Calculated properties

the reaction CHNH2* → NH2* + CH* on Mo(110) by r²SCAN+rVV10//rev-vdW-DF2 (remark: not checked against measurements) => reaction energy (each species adsorbed separately) -1.47 eV
Ru (0001), bare, reaction Ru(chd)(CO)3 → C9H7O3Ru* + H* (by C-H scission; Ru(chd)(CO)3 = tricarbonyl(1,3-cyclohexadiene)ruthenium) at a full inhibitor layer of ethanol (bound by EtOH → C2H5O* + ½ H2; 5.7 per nm²), surface cell area 1.57 nm² by optB88-vdW//r²SCAN+rVV10 (remark: not checked against measurements; no path to this product was searched; the inhibitors move aside, over an unknown barrier) => reaction energy (from the separated reactants to the adsorbed products) -1.30 eV
amorphous SiO2 with 4.1×10¹⁴ OH/cm², reaction C2H2N3* + H* → triazole at a full inhibitor layer of 1,2,4-triazole (bound by triazole + OH* → C2H2N3* + H2O; 3.4 per nm²), surface cell area 1.45 nm² by r²SCAN+rVV10 (remark: this method missed its lab check on layers' densities and losses; one patch of a glass that a learned potential made; the slab has a lower form) => reaction energy (to the separated products) 2.02 eV
elementary step CH3C(O)CHC(CH2)O* + O* → CH2C(O)CHC(CH2)O* + OH* on Pt(111) by RPBE//rev-vdW-DF2 (remark: not checked against measurements) => reaction energy (each species adsorbed separately) 0.23 eV